{"compound": "AgSbF6(110) [Ia-3]/GaAs(110) [F-43m] heterostructure", "method": "r²SCAN+rVV10 with HSE06 band edges", "valence offset (film less substrate) [eV]": -2.78, "conduction offset (film less substrate) [eV]": -0.747}
{"compound": "La2O2S(0001) [P-3m1]/YPO4(100) [I41/amd] heterostructure", "method": "r²SCAN+rVV10 with HSE06 band edges", "valence offset (film less substrate) [eV]": 2.13, "conduction offset (film less substrate) [eV]": -1.65}
{"compound": "P63/mmc Li3As(0001) on P63/mmc BN(0001)", "method": "r²SCAN+rVV10 with HSE06 band edges", "valence offset (film less substrate) [eV]": 3.85, "conduction offset (film less substrate) [eV]": -0.587}
{"compound": "InGaP2(100) [P-4m2] [zincblende (110)]/BaTiO3(100) [Amm2] heterostructure, fit 4", "method": "r²SCAN+rVV10 with HSE06 band edges", "valence offset (film less substrate) [eV]": 2.82, "conduction offset (film less substrate) [eV]": 1.09}
{"compound": "P41212 TeO2(100) on Fm-3m Cs2TeCl6(100)", "method": "r²SCAN+rVV10 with HSE06 band edges", "valence offset (film less substrate) [eV]": -0.778, "conduction offset (film less substrate) [eV]": 0.159}
{"compound": "GaSb(110) [F-43m]/GeS(001) [Pnma] heterostructure, fit 2", "method": "r²SCAN+rVV10 with HSE06 band edges", "valence offset (film less substrate) [eV]": 0.370, "conduction offset (film less substrate) [eV]": -0.704}
{"compound": "TiS2(0001) [P-3m1]/DyCl3(021) [Cmcm] heterostructure", "method": "r²SCAN+rVV10 with HSE06 band edges", "remark": "4f levels left out", "valence offset (film less substrate) [eV]": 2.50, "conduction offset (film less substrate) [eV]": -1.67}
{"compound": "BAs(110) [F-43m]/LaLuO3(001) [Pnma] heterostructure, fit 2", "method": "r²SCAN+rVV10 with HSE06 band edges", "valence offset (film less substrate) [eV]": 3.64, "conduction offset (film less substrate) [eV]": -1.16}
{"compound": "PdSe2(001) [Pbca]/Sr2Sn(001) [Pnma] heterostructure", "method": "r²SCAN+rVV10 with HSE06 band edges", "valence offset (film less substrate) [eV]": -0.157}
{"compound": "HfSe3(10-1) [P21/m]/InP(110) [F-43m] heterostructure", "method": "r²SCAN+rVV10 with HSE06 band edges", "valence offset (film less substrate) [eV]": 1.42, "conduction offset (film less substrate) [eV]": 0.868}
{"compound": "P-4m2 Si3Ge(112) [diamond structure (110)] on Fm-3m CeO2(110)", "method": "r²SCAN+rVV10 with HSE06 band edges", "valence offset (film less substrate) [eV]": 2.41, "conduction offset (film less substrate) [eV]": -0.243}
{"compound": "SiSe2(110) [Ibam]/La2Si2O7(001) [P21/c] heterostructure", "method": "r²SCAN+rVV10 with HSE06 band edges", "valence offset (film less substrate) [eV]": 0.883, "conduction offset (film less substrate) [eV]": -3.41}
{"compound": "P63mc BeO(11-20) on I23 Bi12SiO20(100)", "method": "r²SCAN+rVV10 with HSE06 band edges", "valence offset (film less substrate) [eV]": -1.10, "conduction offset (film less substrate) [eV]": 5.12}
{"compound": "BP(110) [F-43m]/AlP(100) [F-43m] heterostructure, fit 2", "method": "r²SCAN+rVV10 with HSE06 band edges", "valence offset (film less substrate) [eV]": 0.402, "conduction offset (film less substrate) [eV]": 0.0869}
{"compound": "BaO(100) [Fm-3m]/Ba2PdF6(100) [Cmce] heterostructure", "method": "r²SCAN+rVV10 with HSE06 band edges", "valence offset (film less substrate) [eV]": 1.94, "conduction offset (film less substrate) [eV]": 1.14}
{"compound": "AlP(110) [F-43m]/Na2O(110) [Fm-3m] heterostructure, fit 2", "method": "r²SCAN+rVV10 with HSE06 band edges", "valence offset (film less substrate) [eV]": 2.76, "conduction offset (film less substrate) [eV]": 1.44}
{"compound": "Bi2Se3(0001) [R-3m]/BN(0001) [P63/mmc] heterostructure", "method": "r²SCAN+rVV10 with HSE06 band edges", "valence offset (film less substrate) [eV]": 0.892, "conduction offset (film less substrate) [eV]": -4.40}
{"compound": "LaSeF(10-10) [P63/mmc]/AgBr(100) [Fm-3m] heterostructure", "method": "r²SCAN+rVV10 with HSE06 band edges", "valence offset (film less substrate) [eV]": -0.246, "conduction offset (film less substrate) [eV]": 0.258}
{"compound": "P63mc GaN(11-20) on Pmc21 InGaN2(010) [wurtzite (10-10)]", "method": "r²SCAN+rVV10 with HSE06 band edges", "valence offset (film less substrate) [eV]": -0.258, "conduction offset (film less substrate) [eV]": 1.35}
{"compound": "Ca3GeO(110) [Imma]/MoS2(0001) [P63/mmc] heterostructure", "method": "r²SCAN+rVV10 with HSE06 band edges", "valence offset (film less substrate) [eV]": 1.34, "conduction offset (film less substrate) [eV]": 0.507}
{"compound": "GdTaO4(010) [P2/c]/Zn2V2O7(110) [C2/m] heterostructure", "method": "r²SCAN+rVV10 with HSE06 band edges", "remark": "4f levels left out", "valence offset (film less substrate) [eV]": -0.466, "conduction offset (film less substrate) [eV]": 1.68}
{"compound": "MnTiO3(10-14) [R-3]/ZrS3(001) [P21/m] heterostructure", "method": "r²SCAN+rVV10 with HSE06 band edges", "valence offset (film less substrate) [eV]": 0.388, "conduction offset (film less substrate) [eV]": 1.78}
{"compound": "Si2N2O(110) [Cmc21]/MgTa2O6(101) [P42/mnm] heterostructure", "method": "r²SCAN+rVV10 with HSE06 band edges", "valence offset (film less substrate) [eV]": 0.761, "conduction offset (film less substrate) [eV]": 2.97}
{"compound": "CaGa4O7(110) [C2/c]/Ge4As2Te7(0001) [R-3m] heterostructure", "method": "r²SCAN+rVV10 with HSE06 band edges", "valence offset (film less substrate) [eV]": -2.73, "conduction offset (film less substrate) [eV]": 1.59}
{"compound": "Na2Te(110) [Fm-3m]/BaTiO3(210) [P4mm] heterostructure, fit 2", "method": "r²SCAN+rVV10 with HSE06 band edges", "valence offset (film less substrate) [eV]": 0.823, "conduction offset (film less substrate) [eV]": 0.258}
{"compound": "SrNiF6(11-20) [R-3m]/YInO3(10-10) [P63cm] heterostructure", "method": "r²SCAN+rVV10 with HSE06 band edges", "valence offset (film less substrate) [eV]": -2.64, "conduction offset (film less substrate) [eV]": -2.38}
{"compound": "LiF(100) [Fm-3m]/BaZnF4(010) [Cmc21] heterostructure", "method": "r²SCAN+rVV10 with HSE06 band edges", "valence offset (film less substrate) [eV]": -0.240, "conduction offset (film less substrate) [eV]": 4.44}
{"compound": "Fm-3m YN(100) on C2/c BiVO4(010)", "method": "r²SCAN+rVV10 with HSE06 band edges", "valence offset (film less substrate) [eV]": 2.19, "conduction offset (film less substrate) [eV]": 0.117}
{"compound": "HgCdO2(100) [C2/m]/ZnO(10-10) [P63mc] heterostructure", "method": "r²SCAN+rVV10 with HSE06 band edges", "valence offset (film less substrate) [eV]": 0.320, "conduction offset (film less substrate) [eV]": -0.351}
{"compound": "CdSe(110) [F-43m]/Pb2OClF(001) [Cmme] heterostructure", "method": "r²SCAN+rVV10 with HSE06 band edges", "valence offset (film less substrate) [eV]": 1.49, "conduction offset (film less substrate) [eV]": -0.460}
{"compound": "Cmc21 SrBi2Ta2O9(110) on P63/mmc MoS2(0001)", "method": "r²SCAN+rVV10 with HSE06 band edges", "valence offset (film less substrate) [eV]": -1.43, "conduction offset (film less substrate) [eV]": 0.862}
{"compound": "La2O3(110) [Ia-3]/KTbS2(10-11) [R-3m] heterostructure", "method": "r²SCAN+rVV10 with HSE06 band edges", "remark": "4f levels left out", "valence offset (film less substrate) [eV]": -1.65, "conduction offset (film less substrate) [eV]": 0.116}